Simulation summary

polar orthorhombic (Pca21) HfO₂ with In on 6.25% of the cation sites and compensating vacancies on 1.56% of the O sites, (111) film at -2% biaxial strain, one quasi-random Hf30In2O63 cell, single domain, axis 1 the long one and 3 along the polarization as counted from fluorite; LDA (remark: not checked against measurements); clamped-film piezoelectric coefficient d33,f along the film normal: -2.23 pm/V
polar orthorhombic (Pca21) Hf₀.₅Zr₀.₅O₂ with Er on 6.25% of the cation sites and compensating vacancies on 1.56% of the O sites, (111) film at +2% biaxial strain, one quasi-random Hf15Zr15Er2O63 cell, single domain, axis 1 the long one and 3 along the polarization as counted from fluorite; LDA (remark: not checked against measurements); clamped-film piezoelectric coefficient d33,f along the film normal: 1.17 pm/V
Y-doped wurtzite GaN with Y on 33.3% of cation sites, (0001) film at -3% biaxial strain, one quasi-random Ga32Y16N48 cell, single domain; r2SCAN (remark: the same calculation in r2SCAN+rVV10 missed its lab check); clamped-film piezoelectric coefficient d33,f along the film normal: 3.59 pm/V
polar orthorhombic (Pca21) Hf₀.₅Zr₀.₅O₂ with Gd on 6.25% of the cation sites and compensating vacancies on 1.56% of the O sites, (001) film at +3% biaxial strain, one quasi-random Hf15Zr15Gd2O63 cell, single domain, axis 1 the long one and 3 along the polarization as counted from fluorite; r2SCAN+rVV10 (remark: not checked against measurements); clamped-film piezoelectric coefficient d33,f along the film normal: -8.19 pm/V
polar orthorhombic (Pca21) ZrO2 with Sc on 6.25% of the cation sites and compensating vacancies on 1.56% of the O sites, (111) film at -1% biaxial strain, one quasi-random Zr30Sc2O63 cell, single domain, axis 1 the long one and 3 along the polarization as counted from fluorite; r2SCAN+rVV10 (remark: not checked against measurements); clamped-film piezoelectric coefficient d33,f along the film normal: -2.24 pm/V
Ga-doped wurtzite Al₀.₇₅Sc₀.₂₅N with Ga on 16.7% of cation sites, (0001) film at +3% biaxial strain, one quasi-random Al28Sc12Ga8N48 cell, single domain; LDA (remark: the same calculation in r2SCAN+rVV10 missed its lab check); clamped-film piezoelectric coefficient d33,f along the film normal: 18.32 pm/V
polar orthorhombic (Pca21) Hf₀.₅Zr₀.₅O₂ with Ba on 3.12% of the cation sites and compensating vacancies on 1.56% of the O sites, (001) film at 0% biaxial strain, one quasi-random Zr16Hf15BaO63 cell, single domain, axis 1 the long one and 3 along the polarization as counted from fluorite; PBEsol (remark: not checked against measurements); clamped-film piezoelectric coefficient d33,f along the film normal: -4.08 pm/V
polar orthorhombic (Pca21) HfO₂ with Sr on 6.25% of the cation sites and compensating vacancies on 3.12% of the O sites, (001) film at -2% biaxial strain, one quasi-random Hf30Sr2O62 cell, single domain, axis 1 the long one and 3 along the polarization as counted from fluorite; PBEsol (remark: not checked against measurements); clamped-film piezoelectric coefficient d33,f along the film normal: -2.35 pm/V
polar orthorhombic (Pca21) ZrO₂ with Ga on 6.25% of the cation sites and compensating vacancies on 1.56% of the O sites, (001) film at -1% biaxial strain, one quasi-random Zr30Ga2O63 cell, single domain, axis 1 the long one and 3 along the polarization as counted from fluorite; PBEsol (remark: not checked against measurements); clamped-film piezoelectric coefficient d33,f along the film normal: -2.03 pm/V
Hf₀.₅Zr₀.₅O₂:(Al,F) in the polar Pca2₁ phase, 12.5% cation-site Al and 6.25% anion-site F, stress-free, one quasi-random Hf14Zr14Al4O60F4 cell, single domain, axis 1 the long one and 3 along the polarization as counted from fluorite; r2SCAN (remark: not checked against measurements; a more distorted form of the stress-free polar phase is lower); effective d33,f of a film clamped by its substrate, along c: -5.27 pm/V
wurtzite AlN with Zn on 8.33% of the cation sites and Si on 8.33% of the cation sites, (0001) film at 0% biaxial strain, one quasi-random Al40Zn4Si4N48 cell, single domain; r2SCAN (remark: the same calculation in r2SCAN+rVV10 missed its lab check); clamped-film piezoelectric coefficient d33,f along the film normal: 3.54 pm/V
B-doped wurtzite Al₀.₆₇Sc₀.₃₃N with B on 8.33% of cation sites, (0001) film at +1% biaxial strain, one quasi-random Al28Sc16B4N48 cell, single domain; r2SCAN+rVV10 (remark: this method missed its lab check); clamped-film piezoelectric coefficient d33,f along the film normal: 14.36 pm/V
polar orthorhombic (Pca21) Hf₀.₅Zr₀.₅O₂ with Ga on 6.25% of the cation sites and compensating vacancies on 1.56% of the O sites, (111) film at 0% biaxial strain, one quasi-random Hf15Zr15Ga2O63 cell, single domain, axis 1 the long one and 3 along the polarization as counted from fluorite; r2SCAN (remark: not checked against measurements); clamped-film piezoelectric coefficient d33,f along the film normal: -4.04 pm/V
wurtzite AlN with Hf on 6.25% of the cation sites and compensating vacancies on 2.08% of the cation sites, (0001) film at +3% biaxial strain, one quasi-random Al44Hf3N48 cell, single domain; r2SCAN+rVV10 (remark: this method missed its lab check); clamped-film piezoelectric coefficient d33,f along the film normal: 11.00 pm/V
Y-doped wurtzite Al₀.₆₇Sc₀.₃₃N with Y on 8.33% of cation sites, (0001) film at +1% biaxial strain, one quasi-random Al28Sc16Y4N48 cell, single domain; r2SCAN (remark: the same calculation in r2SCAN+rVV10 missed its lab check); clamped-film piezoelectric coefficient d33,f along the film normal: 16.05 pm/V
polar orthorhombic (Pca21) Hf₀.₅Zr₀.₅O₂ with La on 6.25% of the cation sites and compensating vacancies on 1.56% of the O sites, (111) film at -1% biaxial strain, one quasi-random Hf15Zr15La2O63 cell, single domain, axis 1 the long one and 3 along the polarization as counted from fluorite; r2SCAN (remark: not checked against measurements); clamped-film piezoelectric coefficient d33,f along the film normal: -5.92 pm/V
polar orthorhombic ZrO₂ with Ce substituting for 6.25% of the cations, (001) film at +2% biaxial strain, one quasi-random Zr30Ce2O64 cell, single domain, axis 1 the long one and 3 along the polarization as counted from fluorite; r2SCAN (remark: not checked against measurements); clamped-film piezoelectric coefficient d33,f along the film normal: -6.59 pm/V
polar orthorhombic (Pca21) Hf₀.₅Zr₀.₅O₂ with Mg on 3.12% of the cation sites and compensating vacancies on 1.56% of the O sites, (111) film at +1% biaxial strain, one quasi-random Zr16Hf15MgO63 cell, single domain, axis 1 the long one and 3 along the polarization as counted from fluorite; PBEsol (remark: not checked against measurements); clamped-film piezoelectric coefficient d33,f along the film normal: -0.95 pm/V
La-doped wurtzite AlN with La on 8.33% of cation sites, (0001) film at +1% biaxial strain, one quasi-random Al44La4N48 cell, single domain; r2SCAN+rVV10 (remark: this method missed its lab check); clamped-film piezoelectric coefficient d33,f along the film normal: 5.38 pm/V
polar orthorhombic (Pca21) HfO₂ with Y on 6.25% of the cation sites and compensating vacancies on 1.56% of the O sites, (111) film at -2% biaxial strain, one quasi-random Hf30Y2O63 cell, single domain, axis 1 the long one and 3 along the polarization as counted from fluorite; LDA (remark: not checked against measurements); clamped-film piezoelectric coefficient d33,f along the film normal: -2.48 pm/V
polar orthorhombic HfO₂ with Sn substituting for 6.25% of the cations, (001) film at -2% biaxial strain, one quasi-random Hf30Sn2O64 cell, single domain, axis 1 the long one and 3 along the polarization as counted from fluorite; r2SCAN (remark: not checked against measurements); clamped-film piezoelectric coefficient d33,f along the film normal: -1.84 pm/V
Cr-doped wurtzite AlN with Cr on 16.7% of cation sites, stress-free, one quasi-random Al40Cr8N48 cell, single domain; HSE06 (remark: the same calculation in r2SCAN+rVV10 missed its lab check); effective d33,f of a film clamped by its substrate, along c: 7.71 pm/V
Mg-Hf co-doped wurtzite AlN with 16.7% Mg and 16.7% Hf on the cation sites, (0001) film at +3% biaxial strain, one quasi-random Al32Mg8Hf8N48 cell, single domain; r2SCAN (remark: the same calculation in r2SCAN+rVV10 missed its lab check); clamped-film piezoelectric coefficient d33,f along the film normal: 21.89 pm/V
polar orthorhombic (Pca21) HfO2 with La on 12.5% of the cation sites and compensating vacancies on 3.12% of the O sites, (001) film at 0% biaxial strain, one quasi-random Hf28La4O62 cell, single domain, axis 1 the long one and 3 along the polarization as counted from fluorite; r2SCAN+rVV10 (remark: not checked against measurements); clamped-film piezoelectric coefficient d33,f along the film normal: -1.77 pm/V
Zn-Hf co-doped wurtzite AlN with 8.33% Zn and 8.33% Hf on the cation sites, (0001) film at +1% biaxial strain, one quasi-random Al40Zn4Hf4N48 cell, single domain; r2SCAN+rVV10 (remark: this method missed its lab check); clamped-film piezoelectric coefficient d33,f along the film normal: 6.66 pm/V
In-doped wurtzite AlN with In on 16.7% of cation sites, (0001) film at 0% biaxial strain, one quasi-random Al40In8N48 cell, single domain; LDA (remark: the same calculation in r2SCAN+rVV10 missed its lab check); clamped-film piezoelectric coefficient d33,f along the film normal: 4.10 pm/V
Mg-Si co-doped wurtzite GaN with 8.33% Mg and 8.33% Si on the cation sites, (0001) film at 0% biaxial strain, one quasi-random Ga40Mg4Si4N48 cell, single domain; r2SCAN+rVV10 (remark: this method missed its lab check); clamped-film piezoelectric coefficient d33,f along the film normal: 2.13 pm/V
Sc-doped wurtzite AlN with Sc on 16.7% of cation sites, (0001) film at +2% biaxial strain, one quasi-random Al40Sc8N48 cell, single domain; LDA (remark: not checked against measurements); clamped-film piezoelectric coefficient d33,f along the film normal: 13.48 pm/V
B-doped wurtzite GaN with B on 16.7% of cation sites, (0001) film at -3% biaxial strain, one quasi-random Ga40B8N48 cell, single domain; LDA (remark: the same calculation in r2SCAN+rVV10 missed its lab check); clamped-film piezoelectric coefficient d33,f along the film normal: -0.47 pm/V
Al,V-codoped polar orthorhombic ZrO₂ (Pca2₁) with 9.38% Al and 9.38% V on the cation sites, stress-free, one quasi-random Zr26Al3V3O64 cell, single domain, axis 1 the long one and 3 along the polarization as counted from fluorite; PBEsol (remark: not checked against measurements; functionals disagree widely); effective d33,f of a film clamped by its substrate, along c: -0.43 pm/V
Sc-doped wurtzite AlN with Sc on 50% of cation sites, (0001) film at -3% biaxial strain, one quasi-random Al24Sc24N48 cell, single domain; r2SCAN (remark: not checked against measurements); clamped-film piezoelectric coefficient d33,f along the film normal: 10.66 pm/V
wurtzite AlN with Ca on 16.7% of the cation sites and Ti on 16.7% of the cation sites, (0001) film at +3% biaxial strain, one quasi-random Al32Ca8Ti8N48 cell, single domain; r2SCAN+rVV10 (remark: this method missed its lab check); clamped-film piezoelectric coefficient d33,f along the film normal: 11.88 pm/V